First-principles data

formula & space group & case & theory & remark & result \\
\hline
PrHI2 & R3m & - & DFT-r2SCAN & 4f moments left out & magnetic moment 0.00 Bohr magnetons per atom \\
Ca3Al2O6 & I4/mmm & neutral vacancy on the oxygen sublattice (V_O) & DFT-r2SCAN & - & total magnetic moment difference (cell with one vacancy minus perfect cell) 0.00 Bohr magnetons \\
ZrTa24W7 & Fm-3m & - & DFT-r2SCAN & - & cell volume per atom 17.6 A^3/atom \\
HoNi5Ga7(011) slab & Imm2 & - & RPA, on RPBE's structures & - & CO adsorption energy (RPA) -1.15 eV \\